Calculated properties

clean p(2×2)-reconstructed Si(100) surface with asymmetric (buckled) dimers after uptake of 1.7 HBr/nm², reaction HBr(g) → HBr(surface, split or whole), 1.18 nm² cell by HSE06//r2SCAN+rVV10 (remark: r2SCAN+rVV10 missed its lab check on metals) => mean reaction energy between zero coverage and this coverage -2.84 eV, mean energy of reaction for raising the coverage from 0.8 per nm² to this value -2.87 eV